Relaxed structures from a DFT study of AlP (F-43m); in shear on (111) along [1-10]

They can include metastable forms, forms that only their symmetry keeps from distorting, and reference structures, such as a clean host or a free molecule. Many lattices were held, and may come from another functional.

The crystal (1 Al and 1 P atoms), relaxed in r2SCAN with its shear strain held at 1.4% and its other strains free:
2
Lattice="-1.8949 -1.1183 3.1606 1.9751 -1.1183 3.1606 0.0526 2.234 3.1606" pbc="T T T"
P 0.035 -0.001 2.37
Al 1.973 -1.118 3.161

The crystal (1 Al and 1 P atoms), relaxed in r2SCAN with its shear strain held at 3.5% and its other strains free:
2
Lattice="-1.8336 -1.1247 3.1607 2.0338 -1.1247 3.1607 0.1317 2.2287 3.1607" pbc="T T T"
P 0.088 -0.005 2.37
Al 2.029 -1.125 3.161

The crystal (1 Al and 1 P atoms), relaxed in r2SCAN with its shear strain held at 7% and its other strains free:
2
Lattice="-1.729 -1.1439 3.1615 2.1286 -1.1439 3.1615 0.264 2.2134 3.1615" pbc="T T T"
P 0.176 -0.018 2.369
Al 2.119 -1.144 3.164

The crystal (1 Al and 1 P atoms), relaxed in r2SCAN with its shear strain held at 10.5% and its other strains free:
2
Lattice="-1.6221 -1.1748 3.1627 2.22 -1.1748 3.1627 0.3976 2.1876 3.1627" pbc="T T T"
P 0.263 -0.04 2.367
Al 2.206 -1.175 3.168

The crystal (1 Al and 1 P atoms), relaxed in r2SCAN with its shear strain held at 14% and its other strains free:
2
Lattice="-1.5134 -1.2187 3.1621 2.3083 -1.2187 3.1621 0.5325 2.1516 3.1621" pbc="T T T"
P 0.351 -0.071 2.363
Al 2.29 -1.219 3.17

The crystal (1 Al and 1 P atoms), relaxed in r2SCAN with its shear strain held at 17.5% and its other strains free:
2
Lattice="-1.4035 -1.2706 3.1602 2.3942 -1.2706 3.1602 0.6685 2.1082 3.1602" pbc="T T T"
P 0.438 -0.107 2.358
Al 2.371 -1.272 3.173

The crystal (1 Al and 1 P atoms), relaxed in r2SCAN with its shear strain held at 21% and its other strains free:
2
Lattice="-1.2926 -1.329 3.1558 2.4786 -1.329 3.1558 0.8051 2.0583 3.1558" pbc="T T T"
P 0.525 -0.149 2.349
Al 2.451 -1.33 3.173

The crystal (1 Al and 1 P atoms), relaxed in r2SCAN with its shear strain held at 24.5% and its other strains free:
2
Lattice="-1.1806 -1.3943 3.1491 2.5617 -1.3943 3.1491 0.9418 2.0019 3.1491" pbc="T T T"
P 0.612 -0.195 2.338
Al 2.53 -1.396 3.172

The crystal (1 Al and 1 P atoms), relaxed in r2SCAN with its shear strain held at 28% and its other strains free:
2
Lattice="-1.0673 -1.4575 3.139 2.6469 -1.4575 3.139 1.0751 1.9453 3.139" pbc="T T T"
P 0.7 -0.241 2.324
Al 2.61 -1.459 3.169

The crystal (1 Al and 1 P atoms), relaxed in r2SCAN with its shear strain held at 31.5% and its other strains free:
2
Lattice="-0.9489 -1.5167 3.1281 2.7357 -1.5167 3.1281 1.1998 1.8905 3.1281" pbc="T T T"
P 0.791 -0.284 2.307
Al 2.691 -1.518 3.167

The crystal (1 Al and 1 P atoms), relaxed in r2SCAN with its shear strain held at 38.5% and its other strains free:
2
Lattice="-0.695 -1.6277 3.0977 2.922 -1.6277 3.0977 1.4233 1.7829 3.0977" pbc="T T T"
P 0.982 -0.366 2.255
Al 2.853 -1.63 3.166

The crystal (1 Al and 1 P atoms), relaxed in r2SCAN with its shear strain held at 35% and its other strains free:
2
Lattice="-0.8251 -1.5754 3.1146 2.8268 -1.5754 3.1146 1.3167 1.8341 3.1146" pbc="T T T"
P 0.885 -0.328 2.284
Al 2.772 -1.577 3.166

The crystal (1 Al and 1 P atoms), relaxed in PBEsol with its shear strain held at 1.4% and its other strains free:
2
Lattice="-1.8947 -1.1177 3.1593 1.9751 -1.1177 3.1593 0.0522 2.2334 3.1593" pbc="T T T"
P 0.035 -0.001 2.369
Al 1.973 -1.118 3.159

The crystal (1 Al and 1 P atoms), relaxed in PBEsol with its shear strain held at 3.5% and its other strains free:
2
Lattice="-1.8332 -1.1244 3.1598 2.0328 -1.1244 3.1598 0.1321 2.2282 3.1598" pbc="T T T"
P 0.088 -0.005 2.369
Al 2.028 -1.124 3.16

The crystal (1 Al and 1 P atoms), relaxed in PBEsol with its shear strain held at 7% and its other strains free:
2
Lattice="-1.7278 -1.1451 3.161 2.1267 -1.1451 3.161 0.2646 2.2119 3.161" pbc="T T T"
P 0.176 -0.019 2.368
Al 2.116 -1.146 3.163

The crystal (1 Al and 1 P atoms), relaxed in PBEsol with its shear strain held at 10.5% and its other strains free:
2
Lattice="-1.621 -1.1814 3.1618 2.217 -1.1814 3.1618 0.3993 2.1816 3.1618" pbc="T T T"
P 0.264 -0.045 2.366
Al 2.202 -1.182 3.167

The crystal (1 Al and 1 P atoms), relaxed in PBEsol with its shear strain held at 14% and its other strains free:
2
Lattice="-1.5127 -1.2258 3.1601 2.3047 -1.2258 3.1601 0.535 2.1449 3.1601" pbc="T T T"
P 0.352 -0.076 2.361
Al 2.285 -1.226 3.169

The crystal (1 Al and 1 P atoms), relaxed in PBEsol with its shear strain held at 17.5% and its other strains free:
2
Lattice="-1.4033 -1.2803 3.1569 2.3894 -1.2803 3.1569 0.6726 2.0987 3.1569" pbc="T T T"
P 0.439 -0.115 2.354
Al 2.365 -1.281 3.17

The crystal (1 Al and 1 P atoms), relaxed in PBEsol with its shear strain held at 21% and its other strains free:
2
Lattice="-1.2918 -1.343 3.1516 2.4724 -1.343 3.1516 0.8099 2.045 3.1516" pbc="T T T"
P 0.527 -0.16 2.345
Al 2.443 -1.344 3.171

The crystal (1 Al and 1 P atoms), relaxed in PBEsol with its shear strain held at 24.5% and its other strains free:
2
Lattice="-1.179 -1.4101 3.1424 2.5556 -1.4101 3.1424 0.9456 1.9855 3.1424" pbc="T T T"
P 0.615 -0.208 2.331
Al 2.521 -1.41 3.168

The crystal (1 Al and 1 P atoms), relaxed in PBEsol with its shear strain held at 31.5% and its other strains free:
2
Lattice="-0.9431 -1.5483 3.1138 2.728 -1.5483 3.1138 1.2009 1.8547 3.1138" pbc="T T T"
P 0.798 -0.312 2.288
Al 2.676 -1.546 3.161

The crystal (1 Al and 1 P atoms), relaxed in PBEsol with its shear strain held at 35% and its other strains free:
2
Lattice="-0.8176 -1.6132 3.0951 2.8203 -1.6132 3.0951 1.3149 1.7883 3.0951" pbc="T T T"
P 0.894 -0.363 2.258
Al 2.756 -1.61 3.158

The crystal (1 Al and 1 P atoms), relaxed in PBEsol with its shear strain held at 28% and its other strains free:
2
Lattice="-1.0626 -1.4795 3.1301 2.6405 -1.4795 3.1301 1.0761 1.9209 3.1301" pbc="T T T"
P 0.705 -0.26 2.313
Al 2.598 -1.479 3.165

The crystal (1 Al and 1 P atoms), relaxed in RPBE with its shear strain held at 1.4% and its other strains free:
2
Lattice="-1.9178 -1.1319 3.199 1.9991 -1.1319 3.199 0.0531 2.2612 3.199" pbc="T T T"
P 0.036 -0.001 2.399
Al 1.997 -1.132 3.199

The crystal (1 Al and 1 P atoms), relaxed in RPBE with its shear strain held at 3.5% and its other strains free:
2
Lattice="-1.8555 -1.1377 3.1991 2.0589 -1.1377 3.1991 0.1325 2.2563 3.1991" pbc="T T T"
P 0.089 -0.005 2.399
Al 2.054 -1.138 3.2

The crystal (1 Al and 1 P atoms), relaxed in RPBE with its shear strain held at 7% and its other strains free:
2
Lattice="-1.7492 -1.1562 3.1998 2.1555 -1.1562 3.1998 0.2654 2.2414 3.1998" pbc="T T T"
P 0.178 -0.017 2.398
Al 2.146 -1.157 3.202

The crystal (1 Al and 1 P atoms), relaxed in RPBE with its shear strain held at 10.5% and its other strains free:
2
Lattice="-1.6404 -1.1879 3.2002 2.2485 -1.1879 3.2002 0.3994 2.2161 3.2002" pbc="T T T"
P 0.266 -0.039 2.396
Al 2.234 -1.189 3.205

The crystal (1 Al and 1 P atoms), relaxed in RPBE with its shear strain held at 14% and its other strains free:
2
Lattice="-1.5297 -1.2279 3.2015 2.3383 -1.2279 3.2015 0.5349 2.1825 3.2015" pbc="T T T"
P 0.355 -0.067 2.393
Al 2.319 -1.229 3.21

The crystal (1 Al and 1 P atoms), relaxed in RPBE with its shear strain held at 17.5% and its other strains free:
2
Lattice="-1.4188 -1.2765 3.1995 2.4261 -1.2765 3.1995 0.672 2.1407 3.1995" pbc="T T T"
P 0.443 -0.102 2.387
Al 2.403 -1.278 3.212

The crystal (1 Al and 1 P atoms), relaxed in RPBE with its shear strain held at 21% and its other strains free:
2
Lattice="-1.305 -1.3375 3.1961 2.5107 -1.3375 3.1961 0.8094 2.0894 3.1961" pbc="T T T"
P 0.531 -0.144 2.379
Al 2.483 -1.339 3.214

The crystal (1 Al and 1 P atoms), relaxed in RPBE with its shear strain held at 24.5% and its other strains free:
2
Lattice="-1.1912 -1.4009 3.1883 2.596 -1.4009 3.1883 0.9462 2.0341 3.1883" pbc="T T T"
P 0.62 -0.19 2.368
Al 2.564 -1.403 3.212

The crystal (1 Al and 1 P atoms), relaxed in RPBE with its shear strain held at 28% and its other strains free:
2
Lattice="-1.0742 -1.4624 3.1787 2.6826 -1.4624 3.1787 1.0786 1.9785 3.1787" pbc="T T T"
P 0.71 -0.234 2.353
Al 2.644 -1.465 3.209

The crystal (1 Al and 1 P atoms), relaxed in RPBE with its shear strain held at 35% and its other strains free:
2
Lattice="-0.8271 -1.5898 3.1493 2.8614 -1.5898 3.1493 1.3243 1.8579 3.1493" pbc="T T T"
P 0.898 -0.329 2.308
Al 2.803 -1.592 3.204

The crystal (1 Al and 1 P atoms), relaxed in RPBE with its shear strain held at 38.5% and its other strains free:
2
Lattice="-0.6935 -1.6443 3.1297 2.9579 -1.6443 3.1297 1.4301 1.8029 3.1297" pbc="T T T"
P 0.998 -0.37 2.275
Al 2.883 -1.646 3.202

The crystal (1 Al and 1 P atoms), relaxed in RPBE with its shear strain held at 31.5% and its other strains free:
2
Lattice="-0.9527 -1.5273 3.1662 2.7706 -1.5273 3.1662 1.2048 1.9177 3.1662" pbc="T T T"
P 0.803 -0.282 2.334
Al 2.723 -1.529 3.207
